Computed values

| Compound | Symmetry | Functional | Calculated optical absorption onset relative to E_g [eV] | Lowest photon energy with direct absorption coefficient α_dir ≥ 10 μm⁻¹ [eV] | Direct absorption coefficient at 589 nm [per μm] | Photovoltaic efficiency limit of a 0.5 μm film from direct optical transitions [%] |
|---|---|---|---|---|---|---|
| RbCu2MoBr8 | P-1 | r²SCAN+U+rVV10 shifted to the HSE06 gap | 0.06 | 1.66 | 5.4 | 30.8 |
| BiNaTeS | R3m | r²SCAN+rVV10 shifted to the HSE06 gap | 0.12 | 2.41 | 0.00 | 18.5 |
| Pb2AgIBr4 | C2/m | r²SCAN shifted to the HSE06 gap + spin-orbit coupling | 0.10 | 2.87 | 0.00 | 10.1 |
| SnGaAgSe4 | I-4 | r²SCAN+rVV10 shifted to the HSE06 gap | 0.03 | 2.43 | 4.8 | 26.8 |